Relaxed structures from a DFT study of V at the coincidence interface of Mo(001) with TiN(001)

They can include metastable forms and reference structures, such as a clean host or a free molecule. Learned potentials proposed many of the starting structures, and made any amorphous part.

A periodic cell (Mo73N36Ti36V), relaxed in r2SCAN with the first 26 atoms held:
146
Lattice="6.3013 6.3013 0 -6.3013 6.3013 0 -0.3913 -0.3913 23.6406" pbc="T T T"
Ti 0.128 2.231 19.224
N -2.032 6.373 19.151
Ti 2.118 4.221 19.257
N -4.114 4.291 19.339
Ti 0.077 6.375 19.267
Ti -2.03 8.482 19.267
Ti 2.101 8.51 19.252
Ti 0.106 10.506 19.252
Ti -2.035 4.213 19.351
N 0.045 4.298 19.352
N 4.235 4.281 19.358
N 2.178 6.338 19.358
Ti -4.191 6.37 19.351
Ti 4.269 6.372 19.354
N 0.043 8.448 19.354
N -4.107 8.45 19.352
N 0.029 0.049 19.465
N -2.054 2.132 19.465
Mo -3.588 4.816 21.495
Mo -0.289 4.812 21.5
Mo 2.977 5.08 21.509
Mo -3.592 8.115 21.5
Mo -0.277 8.128 21.508
Mo -0.518 1.585 21.584
Mo 3.044 7.966 21.555
Mo -0.438 11.449 21.555
Mo 0.067 2.172 0.996
Mo -3.088 5.319 0.982
Mo 0.054 5.322 0.975
Mo 3.194 5.299 0.984
Mo -3.082 8.46 0.978
Mo 0.048 8.454 0.977
Mo 3.191 8.47 0.998
Mo 0.064 11.598 0.999
Mo -1.521 3.745 2.534
Mo 1.632 3.738 2.525
Mo -4.664 6.886 2.536
Mo -1.519 6.887 2.517
Mo 1.624 6.885 2.537
Mo -1.521 10.03 2.533
Mo 1.631 10.036 2.543
Mo 4.78 6.886 2.581
Mo 0.057 2.164 4.125
Mo -3.096 5.313 4.141
Mo 0.054 5.32 4.132
Mo 3.203 5.311 4.142
Mo -3.087 8.462 4.137
Mo 0.056 8.461 4.144
Mo 3.198 8.465 4.141
Mo 0.056 11.605 4.145
Mo -1.528 3.745 5.689
Mo 1.639 3.747 5.676
Mo -4.666 6.881 5.684
Mo -1.524 6.885 5.704
Mo 1.636 6.884 5.713
Mo 4.771 6.877 5.693
Mo -1.523 10.042 5.704
Mo 1.633 10.041 5.71
Mo 0.039 2.18 7.21
Mo -3.078 5.299 7.311
Mo 0.048 5.338 7.295
Mo 3.207 5.309 7.294
Mo -3.057 8.462 7.291
Mo 0.054 8.46 7.254
Mo 3.182 8.471 7.294
Mo 0.059 11.578 7.292
V -1.392 3.616 8.73
Mo 1.498 3.624 8.742
Mo -4.795 7.015 8.736
Mo 4.897 7.023 8.747
Mo -1.602 6.787 8.883
Mo 1.721 6.796 8.884
Mo -1.61 10.129 8.877
Mo 1.74 10.125 8.878
Mo 0.064 8.469 9.982
Mo 0.029 2.185 10.517
Mo 0.057 5.651 10.608
Mo -2.727 8.465 10.629
Mo 2.879 8.466 10.6
Mo 0.059 11.246 10.629
Mo -2.165 4.381 10.958
Mo 2.298 4.388 10.998
Mo -4.015 6.228 10.986
Mo 4.136 6.221 11.004
Ti 0.06 8.463 12.547
N 0.059 6.348 12.815
N -2.053 8.46 12.821
N 2.174 8.46 12.828
N 0.059 10.573 12.838
N 0.054 2.159 12.886
Ti 0.059 0.118 12.978
Ti -1.987 2.161 12.971
Ti 2.099 2.161 12.981
Ti -4.198 4.199 12.996
Ti 0.059 4.202 12.974
N -2.043 4.262 12.997
N 2.162 4.264 13.024
N -4.141 6.359 13.009
Ti -1.982 6.417 12.983
Ti 2.101 6.422 12.999
N 4.258 6.359 13.029
Ti -1.98 10.503 13.005
Ti -2.039 4.255 15.038
Ti -4.148 6.363 15.041
N -2.045 6.358 15.031
Ti 0.061 6.388 15.041
Ti -2.014 8.464 15.041
N 0.061 8.463 15.028
N -2.053 2.161 15.083
Ti 0.058 2.162 15.122
N -4.139 4.264 15.06
N 0.056 4.274 15.071
Ti 2.153 4.256 15.061
N 4.26 4.265 15.068
N -6.243 6.35 15.086
N 2.163 6.362 15.064
Ti 4.265 6.367 15.062
N -4.129 8.459 15.073
Ti 2.132 8.464 15.068
Ti 0.061 10.536 15.067
Ti 0.041 0.057 17.243
Ti -2.047 2.144 17.243
N 0.056 2.161 17.19
Ti -4.125 4.279 17.174
N -2.044 4.25 17.203
Ti 0.038 4.283 17.194
N 2.159 4.262 17.183
Ti 4.261 4.287 17.196
N -4.155 6.361 17.205
Ti -2.049 6.356 17.182
N 0.065 6.365 17.178
Ti 2.183 6.363 17.193
N 4.262 6.367 17.225
Ti -4.123 8.443 17.193
Ti 0.046 8.449 17.199
N -2.039 8.47 17.178
N 2.159 8.464 17.181
N 0.059 10.563 17.181
Mo 1.24 3.345 22.994
Mo -1.91 3.368 23.032
Mo -5.039 6.497 23.03
Mo -1.913 6.493 22.951
Mo 1.222 6.498 22.994
Mo -1.908 9.629 22.992
Mo 1.231 9.638 23.004
Mo 4.383 6.489 23.18

A periodic cell (Mo73N36Ti36V), relaxed in r2SCAN with the first 26 atoms held:
146
Lattice="6.3013 6.3013 0 -6.3013 6.3013 0 -0.3913 -0.3913 23.6406" pbc="T T T"
Ti 0.128 2.231 19.224
N -2.032 6.373 19.151
Ti 2.118 4.221 19.257
N -4.114 4.291 19.339
Ti 0.077 6.375 19.267
Ti -2.03 8.482 19.267
Ti 2.101 8.51 19.252
Ti 0.106 10.506 19.252
Ti -2.035 4.213 19.351
N 0.045 4.298 19.352
N 4.235 4.281 19.358
N 2.178 6.338 19.358
Ti -4.191 6.37 19.351
Ti 4.269 6.372 19.354
N 0.043 8.448 19.354
N -4.107 8.45 19.352
N 0.029 0.049 19.465
N -2.054 2.132 19.465
Mo -3.588 4.816 21.495
Mo -0.289 4.812 21.5
Mo 2.977 5.08 21.509
Mo -3.592 8.115 21.5
Mo -0.277 8.128 21.508
Mo -0.518 1.585 21.584
Mo 3.044 7.966 21.555
Mo -0.438 11.449 21.555
Mo 0.068 2.172 0.996
Mo -3.087 5.319 0.982
Mo 0.056 5.321 0.975
Mo 3.195 5.297 0.984
Mo -3.082 8.46 0.977
Mo 0.049 8.454 0.977
Mo 3.192 8.469 1
Mo 0.065 11.597 0.999
Mo -1.519 3.744 2.533
Mo 1.634 3.737 2.526
Mo -4.662 6.885 2.533
Mo -1.518 6.887 2.519
Mo 1.625 6.883 2.534
Mo -1.52 10.029 2.534
Mo 1.631 10.035 2.542
Mo 4.781 6.885 2.584
Mo 0.059 2.162 4.124
Mo -3.093 5.312 4.141
Mo 0.057 5.32 4.132
Mo 3.207 5.31 4.141
Mo -3.086 8.462 4.133
Mo 0.055 8.46 4.144
Mo 3.2 8.462 4.145
Mo 0.057 11.604 4.145
Mo -1.525 3.743 5.677
Mo 1.642 3.746 5.686
Mo -4.663 6.878 5.676
Mo -1.522 6.883 5.71
Mo 1.637 6.883 5.706
Mo 4.774 6.877 5.702
Mo -1.522 10.042 5.707
Mo 1.634 10.039 5.706
Mo 0.075 2.178 7.21
Mo -3.091 5.312 7.298
Mo 0.066 5.337 7.295
Mo 3.193 5.294 7.307
Mo -3.068 8.47 7.294
Mo 0.054 8.459 7.254
Mo 3.172 8.46 7.291
Mo 0.057 11.577 7.292
Mo -1.379 3.623 8.743
V 1.513 3.615 8.728
Mo -4.782 7.022 8.741
Mo 4.91 7.014 8.742
Mo -1.605 6.8 8.888
Mo 1.718 6.781 8.88
Mo -1.622 10.122 8.882
Mo 1.728 10.129 8.874
Mo 0.065 8.468 9.981
Mo 0.081 2.18 10.518
Mo 0.067 5.646 10.605
Mo -2.768 8.47 10.597
Mo 2.839 8.46 10.631
Mo 0.058 11.243 10.63
Mo -2.186 4.381 10.995
Mo 2.278 4.385 10.961
Mo -4.023 6.217 10.996
Mo 4.129 6.23 10.993
Ti 0.061 8.464 12.546
N 0.058 6.347 12.813
N -2.057 8.461 12.81
N 2.169 8.457 12.838
N 0.054 10.572 12.838
N 0.055 2.157 12.886
Ti 0.054 0.117 12.978
Ti -1.986 2.157 12.978
Ti 2.1 2.163 12.973
Ti -4.206 4.197 13.006
Ti 0.06 4.201 12.973
N -2.046 4.262 13.015
N 2.159 4.261 13.006
N -4.142 6.358 13.016
Ti -1.982 6.422 12.984
Ti 2.1 6.415 12.996
N 4.256 6.359 13.022
Ti -1.989 10.503 12.994
Ti -2.039 4.255 15.042
Ti -4.149 6.363 15.042
N -2.045 6.359 15.034
Ti 0.059 6.387 15.041
Ti -2.016 8.464 15.041
N 0.059 8.462 15.028
N -2.055 2.159 15.085
Ti 0.058 2.161 15.122
N -4.141 4.263 15.067
N 0.056 4.273 15.071
Ti 2.152 4.255 15.057
N 4.257 4.264 15.061
N -6.244 6.35 15.086
N 2.162 6.36 15.061
Ti 4.264 6.365 15.06
N -4.131 8.46 15.07
Ti 2.13 8.462 15.067
Ti 0.056 10.535 15.066
Ti 0.04 0.056 17.243
Ti -2.047 2.143 17.242
N 0.056 2.16 17.19
N -2.045 4.249 17.205
Ti -4.126 4.279 17.177
Ti 0.038 4.283 17.194
N 2.159 4.262 17.18
Ti 4.259 4.287 17.193
N -4.155 6.36 17.206
Ti -2.049 6.355 17.182
N 0.065 6.364 17.178
Ti 2.183 6.362 17.192
N 4.262 6.365 17.224
Ti -4.123 8.442 17.193
Ti 0.045 8.449 17.199
N -2.04 8.47 17.178
N 2.159 8.463 17.181
N 0.058 10.562 17.181
Mo 1.242 3.345 22.995
Mo -1.909 3.368 23.03
Mo -5.038 6.496 23.03
Mo -1.913 6.493 22.952
Mo 1.222 6.498 22.992
Mo -1.907 9.628 22.993
Mo 1.233 9.637 23.004
Mo 4.384 6.488 23.18

A periodic cell (Mo73N36Ti36V, net moment 0.4 μB), relaxed in r2SCAN with the first 26 atoms held:
146
Lattice="6.3013 6.3013 0 -6.3013 6.3013 0 -0.3913 -0.3913 23.6406" pbc="T T T"
Ti 0.128 2.231 19.224
N -2.032 6.373 19.151
Ti 2.118 4.221 19.257
N -4.114 4.291 19.339
Ti 0.077 6.375 19.267
Ti -2.03 8.482 19.267
Ti 2.101 8.51 19.252
Ti 0.106 10.506 19.252
Ti -2.035 4.213 19.351
N 0.045 4.298 19.352
N 4.235 4.281 19.358
N 2.178 6.338 19.358
Ti -4.191 6.37 19.351
Ti 4.269 6.372 19.354
N 0.043 8.448 19.354
N -4.107 8.45 19.352
N 0.029 0.049 19.465
N -2.054 2.132 19.465
Mo -3.588 4.816 21.495
Mo -0.289 4.812 21.5
Mo 2.977 5.08 21.509
Mo -3.592 8.115 21.5
Mo -0.277 8.128 21.508
Mo -0.518 1.585 21.584
Mo 3.044 7.966 21.555
Mo -0.438 11.449 21.555
Mo 0.068 2.171 0.992
Mo -3.087 5.318 0.98
Mo 0.055 5.321 0.973
Mo 3.195 5.298 0.981
Mo -3.081 8.459 0.975
Mo 0.049 8.453 0.974
Mo 3.192 8.469 0.997
Mo 0.065 11.597 0.996
Mo -1.52 3.744 2.528
Mo 1.634 3.737 2.52
Mo -4.662 6.884 2.528
Mo -1.518 6.887 2.512
Mo 1.625 6.884 2.529
Mo -1.52 10.029 2.529
Mo 1.631 10.035 2.538
Mo 4.781 6.884 2.575
Mo 0.058 2.162 4.119
Mo -3.094 5.311 4.137
Mo 0.056 5.32 4.13
Mo 3.206 5.309 4.137
Mo -3.086 8.461 4.131
Mo 0.056 8.461 4.139
Mo 3.199 8.462 4.139
Mo 0.057 11.603 4.139
Mo -1.525 3.743 5.671
Mo 1.641 3.745 5.669
Mo -4.663 6.878 5.67
Mo -1.521 6.884 5.699
Mo 1.636 6.884 5.702
Mo 4.773 6.876 5.687
Mo -1.521 10.041 5.703
Mo 1.634 10.039 5.705
Mo 0.058 2.162 7.199
Mo -3.091 5.312 7.294
Mo 0.058 5.35 7.288
Mo 3.208 5.309 7.291
Mo -3.055 8.462 7.287
Mo 0.055 8.46 7.254
Mo 3.171 8.462 7.287
Mo 0.059 11.576 7.288
Mo -1.395 3.618 8.739
Mo 1.515 3.617 8.739
Mo -4.786 7.007 8.738
Mo 4.903 7.007 8.743
Mo -1.605 6.8 8.881
Mo 1.723 6.795 8.877
Mo -1.609 10.127 8.879
Mo 1.726 10.128 8.876
Mo 0.065 8.468 9.99
V 0.057 2.155 10.542
Mo 0.062 5.674 10.629
Mo -2.741 8.465 10.621
Mo 2.854 8.461 10.622
Mo 0.059 11.258 10.621
Mo -2.175 4.39 10.991
Mo 2.289 4.396 10.993
Mo -4.015 6.228 10.992
Mo 4.13 6.231 10.999
Ti 0.06 8.463 12.552
N 0.059 6.349 12.823
N -2.056 8.462 12.819
N 2.173 8.46 12.836
N 0.057 10.576 12.837
N 0.055 2.157 12.864
Ti 0.058 0.12 12.976
Ti -1.982 2.161 12.976
Ti 2.097 2.163 12.979
Ti -4.205 4.198 13.005
Ti 0.06 4.198 12.979
N -2.046 4.265 13.014
N 2.163 4.265 13.023
N -4.14 6.358 13.015
Ti -1.981 6.423 12.992
Ti 2.101 6.423 13.006
N 4.257 6.359 13.027
Ti -1.981 10.503 13.004
Ti -2.038 4.254 15.042
Ti -4.15 6.364 15.042
N -2.045 6.359 15.037
Ti 0.06 6.388 15.042
Ti -2.015 8.465 15.042
N 0.06 8.464 15.032
N -2.054 2.16 15.087
Ti 0.058 2.162 15.115
N -4.14 4.264 15.067
N 0.056 4.274 15.074
Ti 2.153 4.255 15.06
N 4.259 4.266 15.067
N -6.243 6.351 15.088
N 2.163 6.362 15.068
Ti 4.266 6.367 15.061
N -4.13 8.46 15.074
Ti 2.133 8.464 15.068
Ti 0.059 10.537 15.067
Ti 0.041 0.057 17.245
Ti -2.046 2.144 17.245
N 0.057 2.16 17.189
N -2.044 4.25 17.205
Ti -4.126 4.279 17.176
Ti 0.039 4.282 17.196
N 2.159 4.262 17.183
Ti 4.261 4.287 17.195
N -4.155 6.361 17.206
Ti -2.049 6.356 17.183
N 0.065 6.365 17.179
Ti 2.183 6.364 17.194
N 4.263 6.367 17.225
Ti -4.124 8.443 17.195
N -2.04 8.471 17.179
Ti 0.046 8.45 17.202
N 2.159 8.464 17.182
N 0.059 10.563 17.182
Mo -1.913 6.493 22.948
Mo 1.241 3.344 22.991
Mo -1.909 3.368 23.028
Mo -5.038 6.496 23.027
Mo 1.222 6.498 22.99
Mo -1.907 9.629 22.99
Mo 1.233 9.637 23.001
Mo 4.384 6.488 23.177

A slab (Mo73N36Ti36V), relaxed in r2SCAN with the first 26 atoms held:
146
Lattice="6.3013 6.3013 0 -6.3013 6.3013 0 0 0 35.49" pbc="T T F"
Ti 0.128 2.231 12.841
N -2.032 6.373 12.768
Ti 2.118 4.221 12.874
Ti 0.077 6.375 12.884
Ti -2.03 8.482 12.884
Ti 2.101 8.51 12.869
Ti 0.106 10.506 12.869
Ti -2.035 4.213 12.968
N -4.114 4.291 12.956
N 0.045 4.298 12.969
N 4.235 4.281 12.975
N 2.178 6.338 12.975
Ti -4.191 6.37 12.968
Ti 4.269 6.372 12.971
N 0.043 8.448 12.971
N -4.107 8.45 12.969
N 0.029 0.049 13.082
N -2.054 2.132 13.082
Mo -3.588 4.816 15.112
Mo -0.289 4.812 15.117
Mo 2.977 5.08 15.126
Mo -3.592 8.115 15.117
Mo -0.277 8.128 15.126
Mo -0.518 1.585 15.201
Mo 3.044 7.966 15.172
Mo -0.438 11.449 15.172
N 0.052 2.156 6.526
N -2.043 4.259 6.495
N 2.161 4.264 6.509
N -4.146 6.362 6.495
N 0.057 6.361 6.499
N 4.258 6.361 6.512
N -2.044 8.463 6.499
N 2.162 8.458 6.517
N 0.053 10.567 6.518
Ti 0.056 0.059 6.685
Ti -2.044 2.161 6.684
Ti 2.158 2.158 6.675
Ti -4.143 4.262 6.677
Ti 0.055 4.262 6.675
Ti 4.256 4.261 6.679
Ti -2.044 6.361 6.652
Ti 2.158 6.36 6.679
Ti 0.056 8.46 6.673
N -2.044 6.36 8.646
N 0.056 0.06 8.691
N -2.043 2.16 8.691
Ti 0.06 2.164 8.718
N -4.142 4.264 8.681
Ti -2.045 4.257 8.668
N 0.053 4.262 8.674
Ti 2.15 4.254 8.69
N 4.259 4.261 8.679
Ti -4.149 6.361 8.668
Ti 0.061 6.362 8.677
N 2.158 6.362 8.679
Ti 4.259 6.363 8.692
N -4.143 8.458 8.674
Ti -2.043 8.465 8.676
N 0.055 8.46 8.669
Ti 2.152 8.468 8.702
Ti 0.063 10.557 8.701
Ti 0.039 0.058 10.831
Ti -2.046 2.143 10.833
N 0.057 2.161 10.809
N -2.043 4.249 10.832
Ti -4.121 4.285 10.791
Ti 0.038 4.279 10.782
N 2.155 4.259 10.808
Ti 4.254 4.294 10.809
Ti -2.057 6.348 10.799
N -4.156 6.362 10.831
N 0.064 6.363 10.81
Ti 2.19 6.358 10.807
Ti -4.126 8.443 10.782
N -2.042 8.47 10.811
Ti 0.046 8.452 10.77
N 2.159 8.463 10.813
N 0.058 10.563 10.813
N 4.263 6.367 10.853
Mo 1.241 3.347 16.614
Mo -1.914 6.491 16.564
Mo 1.223 6.499 16.614
Mo -1.908 9.628 16.61
Mo 1.231 9.637 16.625
Mo -1.911 3.366 16.652
Mo -5.04 6.496 16.651
Mo 4.382 6.487 16.806
Mo -3.483 4.925 18.235
Mo -0.34 4.93 18.23
Mo 2.799 4.907 18.233
Mo -3.477 8.068 18.232
Mo -0.345 8.062 18.228
Mo 2.793 8.079 18.247
Mo -0.327 1.778 18.259
Mo -0.329 11.201 18.25
Mo 1.237 3.344 19.792
Mo -1.914 3.352 19.805
Mo -5.058 6.492 19.8
Mo -1.916 6.495 19.769
Mo 1.228 6.491 19.797
Mo -1.918 9.637 19.789
Mo 1.235 9.644 19.806
Mo 4.387 6.493 19.854
Mo -0.339 1.769 21.393
Mo -3.491 4.92 21.382
Mo -0.341 4.92 21.38
Mo 2.809 4.915 21.384
Mo -3.491 8.068 21.384
Mo -0.345 8.069 21.376
Mo 2.811 8.07 21.384
Mo -0.338 11.219 21.39
Mo 1.234 3.344 22.939
Mo -1.918 6.493 22.949
Mo -1.918 3.343 22.963
Mo -5.068 6.492 22.951
Mo 1.235 6.497 22.975
Mo 4.386 6.493 22.975
Mo -1.915 9.646 22.956
Mo 1.234 9.643 22.977
Mo -0.35 1.757 24.53
Mo -3.501 4.916 24.532
Mo -0.348 4.934 24.523
Mo 2.811 4.93 24.52
Mo -3.481 8.056 24.53
Mo -0.335 8.07 24.507
Mo 2.8 8.071 24.508
Mo -0.333 11.216 24.53
V -5.068 6.481 26.05
Mo -1.941 3.336 26.134
Mo 1.234 3.343 26.052
Mo -1.905 6.505 26.128
Mo 4.369 6.505 26.133
Mo -1.893 9.636 26.128
Mo 1.232 6.512 26.173
Mo 1.234 9.634 26.163
Mo -0.468 8.064 27.515
Mo 2.921 8.068 27.513
Mo -0.245 1.757 27.618
Mo -0.271 4.824 27.585
Mo 2.734 4.81 27.586
Mo -3.581 5.032 27.56
Mo -3.584 8.054 27.619
Mo -0.254 11.334 27.56
Mo -5.067 6.49 28.945
Mo 1.23 3.358 28.973

A slab (Mo73N36Ti36V), relaxed in r2SCAN with the first 26 atoms held:
146
Lattice="6.3013 6.3013 0 -6.3013 6.3013 0 0 0 35.49" pbc="T T F"
Ti 0.128 2.231 12.841
N -2.032 6.373 12.768
Ti 2.118 4.221 12.874
Ti 0.077 6.375 12.884
Ti -2.03 8.482 12.884
Ti 2.101 8.51 12.869
Ti 0.106 10.506 12.869
Ti -2.035 4.213 12.968
N -4.114 4.291 12.956
N 0.045 4.298 12.969
N 4.235 4.281 12.975
N 2.178 6.338 12.975
Ti -4.191 6.37 12.968
Ti 4.269 6.372 12.971
N 0.043 8.448 12.971
N -4.107 8.45 12.969
N 0.029 0.049 13.082
N -2.054 2.132 13.082
Mo -3.588 4.816 15.112
Mo -0.289 4.812 15.117
Mo 2.977 5.08 15.126
Mo -3.592 8.115 15.117
Mo -0.277 8.128 15.126
Mo -0.518 1.585 15.201
Mo 3.044 7.966 15.172
Mo -0.438 11.449 15.172
N 0.052 2.156 6.526
N -2.043 4.259 6.495
N 2.16 4.264 6.509
N -4.146 6.362 6.495
N 0.057 6.362 6.499
N 4.257 6.361 6.512
N -2.044 8.463 6.498
N 2.162 8.458 6.517
N 0.053 10.567 6.517
Ti 0.056 0.059 6.684
Ti -2.045 2.161 6.684
Ti 2.158 2.158 6.675
Ti -4.143 4.262 6.677
Ti 0.055 4.262 6.675
Ti 4.256 4.261 6.679
Ti -2.044 6.361 6.652
Ti 2.158 6.36 6.679
Ti 0.056 8.46 6.673
N -2.045 6.36 8.646
N 0.056 0.06 8.691
N -2.043 2.16 8.691
Ti 0.06 2.164 8.717
N 2.158 2.157 8.674
N -4.142 4.264 8.68
Ti -2.045 4.257 8.668
N 0.053 4.263 8.674
Ti 2.15 4.254 8.69
N 4.259 4.261 8.678
Ti -4.149 6.361 8.668
Ti 0.061 6.362 8.676
N 2.157 6.363 8.679
Ti 4.259 6.363 8.692
Ti -2.043 8.465 8.676
N 0.055 8.46 8.669
Ti 2.151 8.468 8.702
Ti 0.062 10.557 8.701
Ti 0.039 0.058 10.831
Ti -2.046 2.143 10.833
N 0.057 2.161 10.809
N -2.043 4.249 10.832
Ti -4.121 4.285 10.791
Ti 0.038 4.279 10.782
N 2.155 4.259 10.807
Ti 4.254 4.294 10.809
Ti -2.057 6.348 10.799
N -4.156 6.362 10.831
N 0.064 6.363 10.81
Ti 2.19 6.358 10.807
Ti -4.126 8.443 10.782
N -2.042 8.47 10.81
Ti 0.046 8.452 10.769
N 2.158 8.463 10.813
N 0.058 10.563 10.813
N 4.263 6.367 10.853
Mo 1.243 3.348 16.613
Mo -1.912 6.491 16.564
Mo 1.225 6.499 16.614
Mo -1.906 9.628 16.61
Mo 1.233 9.637 16.625
Mo -1.909 3.366 16.652
Mo -5.038 6.496 16.651
Mo 4.384 6.487 16.806
Mo -3.48 4.924 18.234
Mo -0.337 4.931 18.229
Mo 2.802 4.907 18.233
Mo -3.474 8.068 18.231
Mo -0.343 8.061 18.227
Mo 2.795 8.078 18.247
Mo -0.327 11.201 18.249
Mo -0.326 1.779 18.258
Mo 1.24 3.344 19.791
Mo -1.911 3.352 19.803
Mo -5.054 6.492 19.798
Mo -1.911 6.495 19.769
Mo 1.232 6.491 19.797
Mo -1.914 9.637 19.789
Mo 1.238 9.644 19.806
Mo 4.39 6.493 19.854
Mo -0.336 1.769 21.391
Mo -3.487 4.918 21.383
Mo -0.337 4.92 21.379
Mo 2.811 4.916 21.386
Mo -3.486 8.068 21.382
Mo -0.341 8.067 21.375
Mo 2.813 8.069 21.385
Mo -0.336 11.217 21.389
Mo 1.24 3.346 22.936
Mo -5.062 6.491 22.938
Mo -1.911 3.341 22.96
Mo -1.911 6.492 22.952
Mo 1.24 6.496 22.978
Mo 4.391 6.493 22.975
Mo -1.911 9.644 22.956
Mo 1.239 9.641 22.981
Mo -0.355 1.768 24.527
Mo -3.488 4.905 24.533
Mo -0.345 4.934 24.526
Mo 2.81 4.93 24.53
Mo -3.46 8.067 24.521
Mo -0.327 8.067 24.51
Mo 2.804 8.069 24.514
Mo -0.343 11.204 24.526
Mo -1.929 3.325 26.143
Mo 1.239 3.347 26.055
Mo -5.063 6.488 26.055
Mo -1.888 6.498 26.145
Mo 4.371 6.511 26.145
Mo -1.886 9.638 26.143
Mo 1.24 6.512 26.181
Mo 1.24 9.625 26.183
Mo -0.449 8.068 27.519
Mo 2.929 8.07 27.521
V -0.195 1.77 27.61
Mo -0.283 4.784 27.59
Mo 2.732 4.804 27.6
Mo -3.565 5.026 27.601
Mo -3.575 8.068 27.629
Mo -0.28 11.358 27.592
Mo 1.216 3.318 28.97
Mo -5.079 6.518 28.969

A slab (Mo73N36Ti36V), relaxed in r2SCAN with the first 26 atoms held:
146
Lattice="6.3013 6.3013 0 -6.3013 6.3013 0 0 0 35.49" pbc="T T F"
Ti 0.128 2.231 12.841
N -2.032 6.373 12.768
Ti 2.118 4.221 12.874
Ti 0.077 6.375 12.884
Ti -2.03 8.482 12.884
Ti 2.101 8.51 12.869
Ti 0.106 10.506 12.869
Ti -2.035 4.213 12.968
N -4.114 4.291 12.956
N 0.045 4.298 12.969
N 4.235 4.281 12.975
N 2.178 6.338 12.975
Ti -4.191 6.37 12.968
Ti 4.269 6.372 12.971
N 0.043 8.448 12.971
N -4.107 8.45 12.969
N 0.029 0.049 13.082
N -2.054 2.132 13.082
Mo -3.588 4.816 15.112
Mo -0.289 4.812 15.117
Mo 2.977 5.08 15.126
Mo -3.592 8.115 15.117
Mo -0.277 8.128 15.126
Mo -0.518 1.585 15.201
Mo 3.044 7.966 15.172
Mo -0.438 11.449 15.172
N 0.052 2.156 6.526
N -2.043 4.259 6.495
N 2.16 4.264 6.509
N -4.146 6.362 6.495
N 0.057 6.362 6.499
N 4.257 6.361 6.512
N -2.044 8.463 6.498
N 2.162 8.458 6.517
N 0.053 10.567 6.518
Ti 0.056 0.059 6.684
Ti -2.045 2.161 6.684
Ti 2.158 2.158 6.675
Ti -4.143 4.263 6.677
Ti 0.055 4.262 6.675
Ti 4.256 4.261 6.679
Ti -2.044 6.361 6.652
Ti 2.158 6.36 6.679
Ti 0.056 8.46 6.673
N -2.045 6.361 8.646
N 0.056 0.06 8.691
N -2.043 2.16 8.691
Ti 0.06 2.164 8.718
N 2.158 2.157 8.674
N -4.142 4.264 8.68
Ti -2.045 4.257 8.668
N 0.053 4.262 8.674
Ti 2.15 4.254 8.69
N 4.258 4.261 8.679
Ti -4.149 6.361 8.668
Ti 0.061 6.362 8.677
N 2.157 6.363 8.679
Ti 4.259 6.363 8.692
Ti -2.043 8.465 8.676
N 0.055 8.46 8.669
Ti 2.152 8.468 8.702
Ti 0.062 10.557 8.701
Ti 0.039 0.058 10.831
Ti -2.046 2.143 10.833
N 0.057 2.161 10.809
N -2.043 4.249 10.832
Ti -4.121 4.285 10.791
Ti 0.038 4.279 10.782
N 2.155 4.259 10.808
Ti 4.254 4.294 10.809
Ti -2.057 6.348 10.799
N -4.156 6.362 10.831
N 0.064 6.363 10.81
Ti 2.19 6.358 10.807
Ti -4.126 8.443 10.782
N -2.042 8.47 10.811
Ti 0.046 8.452 10.769
N 2.159 8.463 10.813
N 0.058 10.563 10.813
N 4.263 6.367 10.853
Mo 1.241 3.347 16.613
Mo -1.913 6.491 16.563
Mo 1.224 6.498 16.613
Mo -1.906 9.628 16.608
Mo 1.232 9.636 16.624
Mo -1.91 3.366 16.652
Mo -5.04 6.495 16.651
Mo 4.383 6.487 16.806
Mo -3.481 4.924 18.235
Mo -0.338 4.931 18.23
Mo 2.8 4.907 18.233
Mo -3.476 8.068 18.23
Mo -0.344 8.061 18.23
Mo 2.794 8.078 18.247
Mo -0.328 11.201 18.249
Mo -0.327 1.779 18.259
Mo 1.239 3.344 19.791
Mo -1.913 3.352 19.806
Mo -5.056 6.491 19.799
Mo -1.913 6.495 19.768
Mo 1.23 6.491 19.798
Mo -1.915 9.636 19.784
Mo 1.236 9.643 19.804
Mo 4.389 6.492 19.854
Mo -0.337 1.769 21.394
Mo -3.488 4.92 21.384
Mo -0.337 4.921 21.382
Mo 2.809 4.918 21.384
Mo -3.487 8.07 21.38
Mo -0.342 8.068 21.383
Mo 2.813 8.069 21.386
Mo -0.338 11.216 21.385
Mo 1.234 3.345 22.94
Mo -5.066 6.49 22.941
Mo -1.912 6.492 22.946
Mo -1.914 9.645 22.949
Mo -1.915 3.343 22.966
Mo 1.239 6.495 22.982
Mo 4.386 6.496 22.975
Mo 1.238 9.639 22.974
Mo -0.363 1.772 24.529
Mo -3.478 4.897 24.528
Mo -0.34 4.941 24.527
Mo 2.817 4.929 24.521
Mo -3.474 8.06 24.517
Mo -0.342 8.076 24.538
Mo 2.801 8.067 24.511
Mo -0.342 11.208 24.516
Mo 1.25 3.357 26.055
Mo -5.068 6.48 26.055
Mo -1.895 6.517 26.119
Mo 4.365 6.488 26.142
V -1.907 9.641 26.051
Mo -1.927 3.335 26.156
Mo 1.252 6.503 26.184
Mo 1.225 9.626 26.152
Mo 2.883 8.063 27.508
Mo -0.215 1.756 27.649
Mo -0.251 4.835 27.585
Mo 2.812 4.755 27.58
Mo -3.556 5.03 27.587
Mo -3.516 8.059 27.619
Mo -0.647 8.283 27.552
Mo -0.275 11.242 27.568
Mo 1.281 3.339 28.975
Mo -5.051 6.465 28.977
